[r2SCAN] 3C-SiC (F-43m) with Te on 0.926% of the Si sites (4.5×10²⁰ cm⁻³), periodic array of neutral dopants, at the undoped r2SCAN lattice (remark: not checked against measurements): change from spin-orbit coupling in the Fermi level's depth in the band (undoped host with as many electrons in rigid bands) = 0.000 eV